DFT results

NaLiGeO3 in C2, monoclinic by DFT (PBE) -> atomic volume 13.0 A^3/atom
LiLuTe2 in P-421m, tetragonal by r²SCAN+rVV10 -> atomic volume 28.3 A^3/atom
ErRh2Si in R-3m, rhombohedral by DFT (PBE) -> atomic volume 16.6 A^3/atom
AsIO6 in R3, rhombohedral by r²SCAN+rVV10 -> atomic volume 12.5 A^3/atom
Th4C3 in Pm-3m, cubic by DFT (r2SCAN) -> atomic volume 21.5 A^3/atom
TlAgS in Pnma, orthorhombic by r²SCAN+rVV10 -> atomic volume 22.2 A^3/atom
ZrAuAl in F-43m, cubic by DFT (r2SCAN) -> atomic volume 20.7 A^3/atom
FeNbV2O8 in P2 by r²SCAN+U -> atomic volume 10.3 A^3/atom
Ti6Mn7H2 in C2/m, monoclinic by DFT (PBEsol) -> atomic volume 11.4 A^3/atom
Mg2NiO2(BO3) in Pbam, orthorhombic by r²SCAN+U -> atomic volume 9.2 A^3/atom
KCr4O8 in I4/m, tetragonal by DFT (PBEsol) -> atomic volume 10.6 A^3/atom
Rb2PtCl5 in P4/mmm, tetragonal by r²SCAN+rVV10 -> atomic volume 29.4 A^3/atom
PbBiO2F in P-1, triclinic by DFT (r2SCAN) -> atomic volume 17.8 A^3/atom
SrTi2OF5 in I4mm, tetragonal by DFT (r2SCAN) -> atomic volume 13.2 A^3/atom
monoclinic Ba2BiTaO6 by hybrid DFT (HSE06) -> atomic volume 15.7 A^3/atom
ZrB in R-3m, rhombohedral by DFT (PBE) -> atomic volume 13.9 A^3/atom